Simulation summary

At the PET-OMat-S+D3(BJ) (machine-learned potential) level, Sn2PtS4Se2 (C2/m) (+0.5% biaxial strain in the (100) plane) shows a min. optical phonon freq. at Γ (imag. as negative) of 54.20 cm^-1.
At the DFT-PBEsol level, As2O2Se (I4/mmm) shows a min. optical phonon freq. at Γ (imag. as negative) of -184.7 cm^-1.
According to DFT-HSE06, AuSn2 (R-3m) (remark: doubtful) has a min. optical phonon freq. at Γ (imag. as negative) of 102.0 cm^-1.
At the DFT-PBEsol level, CdMgS2 (Pmn21) shows a min. optical phonon freq. at Γ (imag. as negative) of 49.74 cm^-1, an average high-frequency dielectric constant of 5.058 and a directionally averaged long-wavelength refractive index of 2.249.